Simulation summary

CH3C(CH)CH2 adsorbed on Ru(10-15) was studied in r²SCAN+rVV10//rev-vdW-DF2 (remark: the same calculation in rev-vdW-DF2 missed its lab check), where its reaction energy of formation from gaseous CH4 and gaseous H2 equals 2.43 eV.
Within rev-vdW-DF2, Ir(Me-amd) adsorbed on Ir(111) (Me-amd: N,N'-dimethylacetamidinate) (remark: this method missed its lab check) is found to have a formation energy ΔE_f with respect to solid iridium and gaseous CH4, NH3 and H2 of 4.24 eV.
SiF3N(CH3)2 dissociation into N(CH3)2 and SiF3 on the Ni-terminated (100) surface of δ-Ni2Si (lattice axes b < a < c) was studied in r²SCAN+rVV10//rev-vdW-DF2 (remark: not checked against measurements), where its reaction energy with each species adsorbed separately equals -0.08 eV.
Within r²SCAN+rVV10, RuCp2 adsorbed on bare α-Al2O3(0001) (non-dissociative adsorption, θ = 0.73 nm⁻²) is found to have a net atoms-in-molecules (Bader) charge on the adsorbate of 0.07 e and a ΔE_vac on adsorption of -0.90 eV.
the gas-phase dissociation SiH3(nBu)⁺ → SiH3 + nBu⁺ (rearranged) was studied in ωB97M-V//ωB97X-D3(BJ) (remark: not checked against measurements), where its fragmentation energy at 0 K equals 1.10 eV.
the gas-phase dissociative ionization e⁻ + SnMe3(NMe2) → SnMe2(NMe2)⁺ + CH3 + 2 e⁻ was studied in r²SCAN-D4//ωB97X-D3(BJ) (remark: not checked against measurements), where its thermodynamic threshold (T = 0 K) equals 8.55 eV.
single Ca atom on freestanding single-vacancy (SV) graphene, one C atom removed (relaxed adsorption geometry) was studied in r²SCAN+rVV10 (remark: this method missed its lab check), where its atom–sheet distance, measured from the sheet's mid-plane equals 2.00 Å.
the transition state of the gas-phase ligand exchange Pt(MeCp)(CH3)3 + AlCl3 → Pt(CH3)3Cl + Al(MeCp)Cl2 (singlet path, step 1 of 2) was studied in ωB97X-D3(BJ), where its magnitude of the imaginary vibrational frequency equals 77 cm-1 and its sum of Hirshfeld charges on the atoms of the first reactant equals 0.38 e.
Within DFT (r2SCAN), Pb on In's site in InAl7N8 (Cm) (an ordered alloy) is found to have a closest lead–nitrogen distance, charge state 0 of 2.20 Å, a Pb displacement from the ideal lattice site, charge state 0 of 0.06 Å, a closest lead–nitrogen distance, charge state -1 of 2.25 Å and a Pb displacement from the ideal lattice site, charge state -1 of 0.14 Å.
Within r²SCAN+rVV10, the reaction Ti(NMe2)4 → Ti(NMe2)3* + NMe2* (Ti(NMe2)4 = tetrakis(dimethylamido)titanium) on bare W(110) surface (1.13 nm² supercell) is found to have a d_TS(Ti–N) of the bond cleaved in the reaction of 2.44 Å and a lower bound on the imaginary frequency of the transition state of 118 cm-1.
Within r²SCAN+rVV10, wurtzite Al0.75Sc0.25N(0001) sandwiched between short-circuited Zr(0001) electrodes (8 cation planes thick, ordered alloy with zigzag chains of the rarer cation, hcp Zr strained to fit the film, single domain, planes counted from the interface that the polarization points away from) (remark: not checked against measurements; an interface reacted) is found to have a PDOS of cation plane 7 at the Fermi level of 0.0080 per eV per cation and a PDOS of cation plane 8 at the Fermi level of 0.048 per eV per cation.
gas-phase PF2Br fragmenting into PF2 and atomic bromine was studied in PBE0-D3(BJ)//ωB97X-D3(BJ) (remark: not checked against measurements), where its bond dissociation energy at 0 K equals 2.97 eV.